gaseous LaBr, name: lanthanum monobromide by ωB97X-D3(BJ) (remark: a ground state's spin is unsure) => zero-point vibrational energy 0.016 eV, harmonic vibrational wavenumber 255 1/cm
freestanding monolayer h-BN with CH3 at the N site by r²SCAN+rVV10 (remark: the same atoms are lower as another defect; one charge is never the lowest in HSE06 (negative U); the conduction band edge is a weakly bound state; such values missed their lab check) => (-/0) level's depth below the conduction band minimum -0.66 eV
zinc blende AlN co-doped with 25% Mg and 25% Ti on the cation sites, σ = 0, single SQS configuration, Al24Mg12Ti12N48 by DFT-LDA (remark: not checked against measurements) => total energy difference with respect to the wurtzite phase 81.4 meV per formula unit
amorphous InGaZnO4 (cooled at 270 K/ps), Ga atom (bonded to 4 O at 1.85 to 1.89 Å), defect-free, quenched sample 6 by HSE06 on r²SCAN geometries (remark: such values missed their lab check; a learned potential made the glass) => nuclear quadrupole coupling constant C_Q of ⁷¹Ga 22.0 MHz
gaseous InF3(PMe3)⁻, doublet, anion of: trifluoro(trimethylphosphine)indium by ωB97X-D3(BJ) => q_Hirshfeld(In) 0.28 e, Hirshfeld charge on each F atom -0.46 e, Hirshfeld charge on the trimethylphosphine ligand 0.09 e, In Hirshfeld spin population 0.75, Hirshfeld ρ_s per F atom 0.08, Hirshfeld ρ_spin(PMe3) 0.01
antiparallel-stacked SnS2 bilayer (interlayer sliding, AbC AcB → AbC BaC), P_⊥ = 2 GPa, sites bottom → top, anions uppercase by optB86b-vdW (remark: not checked against measurements; sensitive to the choice of valence shells) => interlayer slip barrier 38.61 meV per unit cell, sliding energy barrier per unit area 3.311 meV/Å², maximum interlayer shear stress 784 MPa
wolfram in Pm-3n, bound vacancy–hydrogen pair, most stable of the nonequivalent W vacancy sites, H neighboring 4 W by PBEsol on rescaled r²SCAN geometries => interstitial H–vacancy binding energy without zero-point correction (positive = attractive) 0.93 eV, energy released when the vacancy captures an interstitial H atom (positive if exothermic, with r²SCAN zero-point correction) 1.02 eV
layered hexagonal Al0.75Sc0.25N (layers constrained to be planar) doped with 18.8% Be on the cation sublattice and charge-compensated by 6.25% vacancies on the N sublattice, σ = 0, single SQS configuration, Al27Sc12Be9N45 by HSE06 on r²SCAN+rVV10 geometries (remark: this method missed its lab check) => calculated band gap (counting any defect levels) 2.69 eV
amorphous SiO2 with 4.1 OH per nm², reaction OH* + aniline → NHPh* + H2O, 1.45 nm² cell, gas at 10 Pa by transition-state theory on r²SCAN+rVV10 (remark: this method missed its lab check on sticking probabilities; one patch of a glass that a learned potential made; the slab has a lower form) => log10 of the site-normalised net rate (s⁻¹) at 150 °C, parallel reactions not considered -8.8, log10 of the site-normalised net rate (s⁻¹) at 250 °C, parallel reactions not considered -7.3, log10 of the site-normalised net rate (s⁻¹) at 350 °C, parallel reactions not considered -6.4, log10 of the site-normalised net rate (s⁻¹) at 450 °C, parallel reactions not considered -5.6
gaseous Mo(C2H4)⁺, sextet, cation of: (ethylene)molybdenum by r²SCAN-D4//ωB97X-D3(BJ) => electronic energy of the S = 3/2 state relative to the S = 5/2 state 0.57 eV
amorphous indium gallium zinc oxide with an atomic ratio of In:Ga:Zn = 3:1:2, O atom (bonded to 4 In; 2.67 Å from the defect) at an O vacancy (charge +2; the missing O was bonded to 2 In and 2 Zn; nearest metals Zn at 1.9 Å, In at 2.2 Å, In at 2.3 Å, Zn at 2.5 Å and In at 3.6 Å) by r²SCAN (remark: such values missed their lab check; a learned potential made the glass) => NQCC C_Q for ¹⁷O -2.32 MHz, asymmetry parameter η of the electric field gradient tensor 0.81
4H-SiC (P63mc) with Sb on 2.78% of the Si sites (1.3×10²¹ cm⁻³), periodic array of neutral dopants, site beside 4 C (quasi-cubic), at the undoped r2SCAN lattice, site symmetry 3m, no spin-orbit coupling by LAK on r²SCAN geometries (remark: the same calculation in HSE06 missed its lab check; another form is close in energy, and other methods may prefer it) => E_F relative to the VB edge 3.300 eV, m*_e,opt 0.457 m0, intraband plasma frequency 2.01 eV
junction formed by CsCl-type NiAl(110) on bcc Ta(110), listed from the bottom up, matched at 6:4 surface cells, each crystal's close-packed rows turned from the last one's by 16° by r²SCAN (remark: an idealized interface) => interface plane spacing, Ta (lower) / NiAl (upper) 2.31 Å, shortest Ta–Al bond across the interface of lower Ta and upper NiAl 2.78 Å, shortest Ta–Ni bond across the interface of lower Ta and upper NiAl 2.67 Å
SiMe4 adsorbed on Si(110), with one H on each top Si atom, 0.80 intact molecules per nm² by r²SCAN+rVV10 (remark: not checked against measurements) => E_ads (negative for stable adsorption) -0.28 eV
BaIn in Cmcm, r²SCAN geometry, c < a < b setting by r²SCAN + SOC => areal ballistic conductance for transport normal to the (001) plane 0.122 ×10¹⁵ S/m², areal ballistic conductance for transport normal to the (100) plane 0.119 ×10¹⁵ S/m², areal ballistic conductance for transport normal to the (010) plane 0.106 ×10¹⁵ S/m², areal ballistic conductance for transport normal to the (110) plane 0.120 ×10¹⁵ S/m², areal ballistic conductance for transport normal to the (101) plane 0.129 ×10¹⁵ S/m², areal ballistic conductance for transport normal to the (011) plane 0.122 ×10¹⁵ S/m²
Ga(acac)3 on a hydroxylated α-Al2O3(0001) slab with 15.3 nm⁻² bridging OH, 0.73 intact molecules per nm² by r²SCAN+rVV10 => min. d(H···O), H-bond with surface O-H as the donor 2.04 Å, largest Ga-O bond length change upon adsorption 0.035 Å, largest C-O bond length change upon adsorption 0.015 Å, largest C-C bond length change, adsorbed minus free molecule -0.011 Å
splitting of adsorbed SiH3N(C(CH3)(NCH3))(CH3) into surface-bound SiH3 and N,N'-dimethylacetamidinate fragments on the CoSi2(111) face terminated by silicon, Me-amd: N,N'-dimethylacetamidinate by rev-vdW-DF2 => nitrogen-silicon distance in the activated complex (bond being broken) 2.01 Å, TS imaginary mode frequency with a frozen slab (absolute value) 254 1/cm, net Bader charge of the adsorbate at the transition state -0.31 e, change in forward activation energy on including zero-point energy -0.04 eV
w-GaN with 33.3% Sc on the cation sublattice, ordered as complete columns parallel to c, no external stress, supercell composition Ga32Sc16N48, one polar domain by GGA-PBEsol (remark: not checked against measurements) => elastic stiffness constant C11 275 GPa, elastic stiffness constant C12 136 GPa, elastic stiffness constant C13 118 GPa, elastic stiffness constant C33 239 GPa, elastic stiffness constant C44 72 GPa
bare (0001)-oriented ruthenium surface, surface Ru atom (bonded to 9 Ru, and to Cl of the adsorbate; level with the adsorbate-free surface's top heavy atom; one of 4 alike) beside the adsorbed product of the step WCl5 → WCl4* + Cl*, surface concentration Γ = 0.99 nm⁻² by r²SCAN+rVV10 (remark: the product may have lower forms) => Ru-Ru bond length (min) 2.56 Å, largest bond length d(Ru–Ru) 2.76 Å, Ru–Cl bond length to the adsorbate 2.47 Å
gaseous MoF3(NH2), name: amidotrifluoromolybdenum by B2GP-PLYP-D3(BJ)//ωB97X-D3(BJ) (remark: the singlet is spin-contaminated, so the true gap may differ much) => singlet–triplet electronic energy gap (E_S − E_T) 0.24 eV
CH3C_ads → CH2C_ads + H_ads on aluminum-terminated Al3Ta(110) by rev-vdW-DF2 (remark: this method missed its lab check) => forward activation barrier from the adsorbed reactant 1.18 eV
monoclinic zirconium oxide in P21/c, Ca–H complex (Ca_Zr–H_i), charge -1, C1 symmetry, local vibrational mode: the highest of 2, mainly a stretch of O-H by r²SCAN => KE(defect H)/KE(mode) 0.94, fractional contribution to the kinetic energy of the mode from one oxygen atom located 0.99 Å from the defect hydrogen 0.06
a-Si3N4 with 4.3 NH2/nm² and 4.3 NH/nm², reaction N-H* + HfCl4 → N-HfCl3* + HCl at a full inhibitor layer of butyltrihydroxysilane (bound by Si(nBu)(OH)3 + NH2* → SiC4H11O3* + NH3; 3.4 per nm²), less one molecule per cell,, surface cell area 1.16 nm² by rev-vdW-DF2//r²SCAN+rVV10 (remark: not checked against measurements; an unconfirmed saddle; its edge-sharing tetrahedra may be unusually reactive; one patch of a glass that a learned potential made; the reference layer relaxed to a lower form; the slab has a lower form) => saddle-point energy relative to the isolated reactants 0.23 eV, activation barrier from the adsorbed state 1.71 eV, inhibitor-induced shift in transition-state energy (inhibited minus uninhibited surface, each at its best site) 1.30 eV
Si-O bond-breaking step in wet etching of low-k OSG (modeled by the Si(CH3)(OH)2-OSiH3 cluster) by aqueous F⁻, 3 additional explicit H₂O, etchant at 1 mol L⁻¹, associative reaction path by r²SCAN-D4/SMD//B3LYP-D4 (remark: this method missed its lab check) => Δ‡G at 25 °C (greatest increase from the reactants or any preceding local minimum) 56.5 kJ mol⁻¹, common logarithm of the transition-state theory (TST) rate per bond per second in 1 molar etchant at 25 °C 2.9
HfO2 in the monoclinic P21/c phase, coherent with the (101) plane of the polar phase at +2% biaxial strain, in its own most stable orientation by DFT-LDA (remark: not checked against measurements) => min(a_pc, b_pc, c_pc) 4.949 Å, intermediate pseudocubic lattice parameter 5.036 Å, longest edge of the pseudocubic cell 5.077 Å
anion dissociation (GeF2Cl⁻ → GeF2 + Cl⁻, gas phase) by ωB97M-V//ωB97X-D3(BJ) (remark: not checked against measurements) => D(0 K) 1.82 eV
SiF/PtSi(011), Si-terminated (axes b < a < c), supercell area of 1.58 nm² by optB88-vdW//rev-vdW-DF2 (remark: not checked against measurements; the surface itself rearranges; at best metastable in rev-vdW-DF2; a forced packing, past saturation) => average formation energy ΔE_form per adsorbed species at 12.7 adsorbates/nm², with gaseous HF, SiH4 and H2 as references -0.98 eV
short-circuited Al(111)/wurtzite Al0.67Sc0.33N(0001)/Al(111) capacitor, 8 cation planes thick, ordered alloy with zigzag chains of the rarer cation, fcc Al strained to fit the film, abrupt single-domain model, with 1/3 N removed for each outermost cation at its top interface, polarized away from the top interface, planes counted from the interface that the polarization points away from by r²SCAN+rVV10 (remark: not checked against measurements) => mean cation Bader charge q_Bader in cation plane 7 2.23 e, mean cation Bader charge q_Bader in cation plane 8 2.05 e
the gas-phase reaction MoOF4 + Si(OOH)(OSiH3)3 → Mo(OOSi(OSiH3)3)(OH)F4, second reactant: a molecular model of a hydroperoxide; surface modeled: silica by ωB97M-V//ωB97X-D3(BJ) (remark: another of the model's groups binds in the highest saddle, which may lie too low) => Eckart tunneling coefficient of the highest-lying transition state at 100 °C 4.2, Eckart tunneling coefficient of the highest-lying transition state at 200 °C 2.3, Eckart tunneling coefficient of the highest-lying transition state at 300 °C 1.7, Eckart tunneling coefficient of the highest-lying transition state at 400 °C 1.5
HfF4(100) with a single HfF4 unit added, added Hf atom (originally bonded to 6 F) carrying 2 CH3 (the surface has 2 F fewer), 1.52 nm² supercell by r²SCAN+rVV10 => atoms-in-molecules (AIM) Bader charge of Hf 2.59 e, total Bader charge on the ligands -0.97 e, outward displacement of the Hf atom -0.26 Å, shortest hafnium–surface bond length 2.11 Å, N_b(Hf–surface), remaining 5
TeO(OH)2(H2O) + HF = TeF(OH)3(H2O) (aqueous) by DLPNO-CCSD(T)/CBS//B3LYP-D4 plus ωB97M-V/SMD solvation with no outer waters (remark: not checked against measurements, and ωB97M-V/SMD's mean absolute error on binding constants is 8.1 log units) => log K at 25 °C 3.5
tetragonal-phase (P4mm) PbTiO3(001) with SrO-terminated SrRuO3(001) top and bottom contacts shorted together, 21 cation-containing layers, TiO2 facing the electrodes, cubic SrRuO3 perovskite strained into registry with the film, atomically abrupt, monodomain by PBEsol with a finer k-mesh on r²SCAN+rVV10 geometries (remark: the same calculation in HSE06 missed its lab check; sensitive to spin; carriers spilled into the film in r2SCAN+rVV10, so barriers and fields reflect a pinned band edge, not the interface) => n-type SBH (polarization away from the interface) 1.24 eV, Φ_n (P pointing toward the interface) -0.14 eV, p-type Schottky barrier with polarisation pointing away from the interface 0.35 eV, p-type SBH (polarization into the interface) 1.74 eV